First-principles data

## Ruddlesden-Popper Ba2SnO4 in I4/mmm
HSE06 results
computed E_gap: 4.37 eV